Simulation summary

Crystal	Space group	Functional	net spin moment [μ_B/atom]
ZnSiF6	R-3	r²SCAN+rVV10	0.00
CdZn3O4	P3m1	DFT-HSE06	0.00
orthorhombic Ag2SiSe3	Imm2, No. 44	DFT-r2SCAN	0.00
tetragonal Ta5Se2	I4/mmm, No. 139	r²SCAN+rVV10	0.00